Simulation summary

Q: What does r²SCAN+rVV10 give for single-layer SnSe with the SnS-type structure (at -2% biaxial strain, uniform polarization reversal at fixed lattice, s is the path length over all atoms) (remark: not checked against measurements)?
A: The E(s = 0.08 Å) − E(s = 0) is 2.2 meV per 4-atom cell, the E(s = 0.15 Å) − E(s = 0) is 9.7 meV per 4-atom cell, the E(s = 0.23 Å) − E(s = 0) is 24.2 meV per 4-atom cell, the E(s = 0.31 Å) − E(s = 0) is 35.0 meV per 4-atom cell and the E(s = 0.39 Å) − E(s = 0) is 38.7 meV per 4-atom cell.